α-Al2O3 in R-3c, Br on O's site, net spin 0 μB at charge +1 and 1 μB at charge 0 by DFT-r2SCAN (remark: one charge is never the lowest (negative U); one charge would lose its carrier to a band; such energies were too low in their lab check) => vertical photoionization energy (electron release from charge 0) 3.06 eV, vertical emission energy if radiative (hole capture at charge 0) 4.09 eV
surface reaction CHCHCHCCCHO(ads) + O(ads) → CCHCHCCCHO(ads) + OH(ads) on Rh(211) by r2SCAN+rVV10//rev-vdW-DF2 (remark: the same calculation in rev-vdW-DF2 missed its lab check; the slab's lower magnetic state isn't used) => activation barrier from the separately adsorbed reactants 1.24 eV